Simulation summary

slab of Si(110) whose top-layer atoms are each capped with one H, etch step (*Si)(*SiH)2SiBr + HF(g) → (*Si)(*SiH)SiBrF + *SiH2 (HF breaking the Si-Si chain bond), 1.25 nm² surface cell; transition-state theory on RPBE//r2SCAN+rVV10 (remark: r2SCAN+rVV10 missed its lab check on barriers); log10 of the rate of crossing the barrier in s⁻¹ (from the gas at 1 Torr, per free site, 25 °C) -35.0; log10 of the rate of crossing the barrier in s⁻¹ (from the gas at 1 Torr, per free site, 250 °C) -18.7; log10 of the rate of crossing the barrier in s⁻¹ (from the gas at 1 Torr, per free site, 600 °C) -9.9